First-principles data

NiNb4Ge in P4/mcc | r2SCAN meta-GGA | unscreened plasma energy of free electrons 2.52 eV | least unscreened plasma energy over polarisations 2.08 eV | lowest plasmon 19.18 eV | sunlight absorbed by an opaque piece 40 % | daylight through a 10 nm film 17 % | width of hyperbolic range 0.00 eV
Y4GeBi2Se in P2/m | r2SCAN+rVV10 | field gradient Vzz (Ge) -0.99 ×10²¹ V/m² | field gradient's asymmetry (Ge) 0.30 | quadrupole coupling size (Ge) 4.70 MHz | highest NQR line (Ge) 0.778 MHz | field gradient Vzz (Se) 2.76 ×10²¹ V/m² | field gradient's asymmetry (Se) 0.96